{"formula": "2H-tungsten(IV) selenide", "case": "Rh at the W position (Rh_W)", "xc": "DFT-HSE06", "r_min(Rh–Se), charge state q = -2 [Å]": 2.39, "Rh displacement from the ideal lattice site, charge state -2 [Å]": 0.67}